Computed values

| Compound | Case | Theory | Remark | Transition-state destabilization relative to the clean surface, both energies referenced to the gas (positive = less stable) [eV] |
|---|---|---|---|---|
| reaction Ir(hfac)(CO)2* → Ir(hfac)(CO)* + CO* on Ir(111) precovered with 11.2 Al per nm² | 1.61 nm² cell, hfac: hexafluoroacetylacetonate | optB88-vdW//rev-vdW-DF2 | the same calculation in rev-vdW-DF2 missed its lab check on clean surfaces' barriers; the surface itself rearranges; the search may have missed a lower arrangement of the layer; it binds differently on the clean surface | -2.55 |